Calculated properties

r2SCAN+U run on CaFe2Si4O12 (C2) finished: modulus of elasticity in shear = 68 GPa, elastic modulus = 172 GPa
DFT-r2SCAN run on Pt7Ag3 (Amm2) finished: modulus of elasticity in shear = 57 GPa, elastic modulus = 155 GPa
r2SCAN+rVV10 run on Gd2SnI2 (P-3m1) finished: modulus of elasticity in shear = 13 GPa, elastic modulus = 33 GPa
DFT-r2SCAN run on ThW2Si2C (P4/mmm) finished: modulus of elasticity in shear = 112 GPa, elastic modulus = 286 GPa
DFT-r2SCAN run on Ca4TeS3 (I4/mmm) finished: modulus of elasticity in shear = 37 GPa, elastic modulus = 90 GPa
r2SCAN+rVV10 run on K2MgSnTe4 (I-42m) finished: modulus of elasticity in shear = 13 GPa, elastic modulus = 33 GPa
r2SCAN+rVV10 run on AgCuCdGeSe4 (I-4) finished: modulus of elasticity in shear = 18 GPa, elastic modulus = 49 GPa
DFT-r2SCAN run on MnFe5Al6 (C2/m) finished: modulus of elasticity in shear = 84 GPa, elastic modulus = 201 GPa
DFT-r2SCAN run on Ho2C2Se (C2/c) finished: modulus of elasticity in shear = 43 GPa, elastic modulus = 111 GPa
DFT-r2SCAN run on Ba6Mg23 (Fm-3m) finished: modulus of elasticity in shear = 18 GPa, elastic modulus = 43 GPa
DFT-r2SCAN run on Lu8MnGe3O20 (P1) finished: modulus of elasticity in shear = 52 GPa, elastic modulus = 133 GPa
r2SCAN+rVV10 run on Tb2In3Pb3 (Pmmm) finished: modulus of elasticity in shear = 24 GPa, elastic modulus = 64 GPa
DFT-r2SCAN run on Sr3Ga2O6 (R3c) finished: modulus of elasticity in shear = 38 GPa, elastic modulus = 100 GPa
DFT-r2SCAN run on Ti11HgB24 (R-3m) finished: modulus of elasticity in shear = 224 GPa, elastic modulus = 515 GPa
DFT-r2SCAN run on NaAuIn2 (Cmcm) finished: modulus of elasticity in shear = 22 GPa, elastic modulus = 59 GPa
DFT-r2SCAN run on Sc6SiSe5 (C2/m) finished: modulus of elasticity in shear = 51 GPa, elastic modulus = 127 GPa
r2SCAN+rVV10 run on Ag5Ga (P-62m) finished: modulus of elasticity in shear = 27 GPa, elastic modulus = 74 GPa
DFT-r2SCAN run on BaGd2O4 (Pnma) finished: modulus of elasticity in shear = 57 GPa, elastic modulus = 148 GPa
DFT-PBEsol run on Nb3Ga (P42/n) finished: modulus of elasticity in shear = 49 GPa, elastic modulus = 136 GPa
DFT-r2SCAN run on CaMn4O8 (P21/c) finished: modulus of elasticity in shear = 71 GPa, elastic modulus = 179 GPa
r2SCAN+rVV10 run on La4SnTe3 (Pm-3m) finished: modulus of elasticity in shear = 30 GPa, elastic modulus = 77 GPa
DFT-r2SCAN run on Co7SnSi16 (Fm-3m) finished: modulus of elasticity in shear = 69 GPa, elastic modulus = 183 GPa
DFT-r2SCAN run on Hf2Mn3Ir (P6_3/mmc) finished: modulus of elasticity in shear = 86 GPa, elastic modulus = 212 GPa
r2SCAN+rVV10 run on MgPSe2S (C2/m) finished: modulus of elasticity in shear = 18 GPa, elastic modulus = 44 GPa